According to rev-vdW-DF2, Nb3SnS5Se3 [P3m1, No. 156] (under 0.5 GPa) has a volume of 20.8 Å³/atom.